Crystal	Case	Method	Remark	Relative enthalpy at 298 K (vs. separated reactants) [kJ mol⁻¹]
pre-reaction adduct of MoOCl₃ and HN(CH₃)₂ on the gas-phase protolysis path yielding MoO(N(CH₃)₂)Cl₂ + HCl	doublet state	ωB97M-V//ωB97X-D3(BJ)	not checked against measurements	-152.9
reactant complex of the gas-phase protolysis WH2Cp2 + CH3CH(CH3)OH → WH(CH3CH(CH3)O)Cp2 + H2	spin-zero state	ωB97M-V//ωB97X-D3(BJ)	not checked against measurements	-32.9
reactant complex of the gas-phase protolysis Ru(Me-amd)2(CO)2 + HCOOH → Ru(Me-amd)(HCOO)(CO)2 + HMe-amd	singlet; HMe-amd: N,N'-dimethylacetamidine, Me-amd: N,N'-dimethylacetamidinate	PW6B95-D3(BJ)//ωB97X-D3(BJ)	not checked against measurements	-42.6
reactant adduct in the vapor-phase protolysis step Al(CH₃)₃ + CH₃CH₂OH → Al(CH₃CH₂O)(CH₃)₂ + CH₄	spin-zero state	PBE0-D3(BJ)//ωB97X-D3(BJ)	not checked against measurements	-80.3